When N_{S} in zinc-blende ZnS in No. 216 (charge -1, atom: Zn with 1 N at 1.95 Å and 3 S at 2.42 Å, 2.0 Å from the defect) is calculated with PBEsol ΔSCF on r2SCAN geometries (remark: such values missed their lab check, which had only other elements), the ΔBE(Zn 2p) vs. defect-free bulk is -0.82 eV. When a Zn atom (with a share of the trapped electrons; neighbours O at 1.95, 1.96 and 2.01 Å; nearest metal In at 2.77 Å; 2.07 Å from the defect) at an O vacancy (charge 0; the missing O was bonded to 2 In and 2 Zn; nearest metals In at 1.7 Å, Zn at 1.9 Å, Zn at 2.1 Å, In at 2.9 Å and Zn at 3.2 Å) in a-InZnO (In:Zn = 1:5) is calculated with r2SCAN ΔSCF (remark: not checked against measurements; a learned potential made the glass; it may ionize in a larger cell), the XPS chemical shift ΔE_b of the Zn 2p level relative to its mean in the defect-free film is -0.01 eV. When a Zn atom (neighbours O at 1.84, 1.86 and 2.05 Å; nearest metal Zn at 2.67 Å; 2.53 Å from the defect) at an O vacancy (charge +2; the missing O was bonded to 2 Ga and 1 Zn; nearest metals Ga at 2.0 Å, Ga at 2.1 Å, Zn at 2.5 Å, Ga at 3.3 Å and Ga at 3.4 Å) in a-GaZnO (Ga:Zn = 1:1) is calculated with HSE06 ΔSCF on r2SCAN geometries (remark: not checked against measurements; a learned potential made the glass; without the cell's charged background, about 0.2 eV higher per unit of positive charge), the XPS chemical shift ΔE_b of the Zn 2p level relative to its mean in the defect-free film is 1.01 eV. When a Zn atom (with a share of the trapped electrons; neighbours O at 1.99, 2.00 and 2.02 Å; nearest metal Zn at 2.48 Å; 1.78 Å from the defect) at an O vacancy (charge 0; the missing O was bonded to 4 Zn; nearest metals Zn at 1.6 Å, Zn at 1.7 Å, Zn at 1.8 Å, Zn at 2.4 Å and Zn at 3.4 Å) in a-InZnO (In:Zn = 1:2) is calculated with HSE06 ΔSCF on r2SCAN geometries (remark: not checked against measurements; a learned potential made the glass), the XPS chemical shift ΔE_b of the Zn 2p level relative to its mean in the defect-free film is -0.12 eV.